When orthorhombic intermetallic ZrTa2Mo (Immm) is calculated with r²SCAN, the ρλ along the worst axis is 10.4 ×10⁻¹⁶ Ω m².

When monoclinic La4IrTe2Se (P2/m) is calculated with r²SCAN+rVV10, the ρλ along the worst axis is 40.7 ×10⁻¹⁶ Ω m².

We ran r²SCAN on La3Co2Si2N3 (I4/mmm) and found that its ρλ along the worst axis is 63.9 ×10⁻¹⁶ Ω m².

We ran r²SCAN on VCo3In2 (P4/mmm) and found that its ρλ along the worst axis is 94.6 ×10⁻¹⁶ Ω m² and its transport spin polarization is -19 %.

We ran r²SCAN on Zr3NbN4 (R-3m) and found that its ρλ along the worst axis is 10.4 ×10⁻¹⁶ Ω m².

We ran r²SCAN on orthorhombic intermetallic BaNi5Sn2 (Immm) and found that its ρλ along the worst axis is 17.4 ×10⁻¹⁶ Ω m² and its transport spin polarization is 1 %.

When Hf4VN4 (I4/m) is calculated with r²SCAN, the ρλ along the worst axis is 26.8 ×10⁻¹⁶ Ω m² and the transport spin polarization is -41 %.

We ran r²SCAN on tetragonal URuSb2 (uranium ruthenium antimonide) (P4/nmm) and found that its ρλ along the worst axis is 51.6 ×10⁻¹⁶ Ω m².

When orthorhombic InCr2V2Te8 (indium chromium vanadium telluride) (Imm2) is calculated with r²SCAN+rVV10, the ρλ along the worst axis is 479 ×10⁻¹⁶ Ω m² and the transport spin polarization is 10 %.

When monoclinic Cu2AsS3 (Cc) is calculated with r²SCAN, the ρλ along the worst axis is 33.7 ×10⁻¹⁶ Ω m².

We ran r²SCAN on tetragonal YTiGe (yttrium titanium germanide) (I4/mmm) and found that its ρλ along the worst axis is 60.0 ×10⁻¹⁶ Ω m² and its transport spin polarization is 56 %.

We ran r²SCAN on monoclinic Ti5TaC5 (titanium tantalum carbide) (C2/m) and found that its ρλ along the worst axis is 20.3 ×10⁻¹⁶ Ω m².

When orthorhombic Mn2Pd5Si (manganese palladium silicide) (Pbam) is calculated with r²SCAN, the ρλ along the worst axis is 35.4 ×10⁻¹⁶ Ω m².

When monoclinic Na2PaIrO6 (sodium protactinium iridium oxide) (C2/m) is calculated with r²SCAN, the ρλ along the worst axis is 632 ×10⁻¹⁶ Ω m².

When tetragonal ordered Na0.8Li0.2Bi (P4/mmm) is calculated with r²SCAN+rVV10, the ρλ along the worst axis is 63.7 ×10⁻¹⁶ Ω m².

We ran r²SCAN on orthorhombic intermetallic CaInGa6 (Pmm2) and found that its ρλ along the worst axis is 26.5 ×10⁻¹⁶ Ω m².